DFT results

r2SCAN+D4 predicts that S [P2/c] has an enthalpy of formation of 0.0 eV/atom. When S (monoclinic β, P21/c) is measured, the formation enthalpy is 0.3 kJ/mol (relative to rhombic sulfur).
r2SCAN+U predicts that CoSc2ZrO6 [Ibca] has an enthalpy of formation of -3.3 eV/atom.
r2SCAN gives SrZr3N3S2F [Amm2] an enthalpy of formation of -2.1 eV/atom.
r2SCAN+rVV10 predicts that MgCr2ZrTe5 [Cm] has an enthalpy of formation of -0.7 eV/atom.